Computed values

CaSb10O10S6 (space group C2/c), O vacancy, site 8f at 0.02 0.17 0.48
functional: DD-RSH-CAM
remark: further charges may be stable; The perfect crystal gains by a distortion that a defect or a carrier set off in another calculation, so it is probably unstable at 0 K, and these numbers are for the undistorted form
trap level E_t − E_v (0/2+): 1.36 eV
trap depth E_c − E_t (0/2+): 1.53 eV

α-GaF3, native Ga interstitial
functional: DD-RSH-CAM
trap level E_t − E_v (1+/3+): 8.43 eV
trap depth E_c − E_t (1+/3+): 3.65 eV

Ca6SnO8 (space group Fm-3m), O-site Cl, reduced coordinates (0.22, 0, 0), position 24e
functional: r2SCAN with HSE06 band edges
remark: further charges may be stable
trap level E_t − E_v (1-/1+): 3.80 eV
trap depth E_c − E_t (1-/1+): 1.10 eV

Al2SiO5 (space group Pnnm), native Si interstitial
functional: DD-RSH-CAM
trap level E_t − E_v (2+/4+): 3.60 eV
trap depth E_c − E_t (2+/4+): 5.79 eV
trap level E_t − E_v (1+/2+): 6.66 eV
trap depth E_c − E_t (1+/2+): 2.74 eV
trap level E_t − E_v (0/1+): 6.87 eV
donor ionization energy (0/1+): 2.53 eV

Sr2ZrO4 (space group Pbam), interstitial Sr
functional: HSE06
remark: further charges may be stable
trap level E_t − E_v (0/2+): 4.43 eV
trap depth E_c − E_t (0/2+): 0.68 eV

Bi3InMo2O12 (space group C2/c), Mo on In's site
functional: r2SCAN with HSE06 band edges
trap level E_t − E_v (2+/3+): 2.40 eV
trap depth E_c − E_t (2+/3+): 1.56 eV
trap level E_t − E_v (1+/2+): 2.59 eV
trap depth E_c − E_t (1+/2+): 1.37 eV
trap level E_t − E_v (0/1+): 3.14 eV
donor ionization energy (0/1+): 0.81 eV

Sr2ZnP2 (space group Cmc21), native Sr interstitial
functional: HSE06
remark: further charges may be stable
trap level E_t − E_v (1+/2+): 1.28 eV
trap depth E_c − E_t (1+/2+): 0.27 eV
trap level E_t − E_v (0/1+): 1.33 eV
donor ionization energy (0/1+): 0.21 eV

ScInTe3 (space group Cmc21), native Te interstitial
functional: HSE06
trap level E_t − E_v (1+/2+): 0.04 eV
trap depth E_c − E_t (1+/2+): 1.12 eV
trap level E_t − E_v (0/1+): 0.12 eV
donor ionization energy (0/1+): 1.04 eV
acceptor ionization energy (1-/0): 1.01 eV
trap depth E_c − E_t (1-/0): 0.15 eV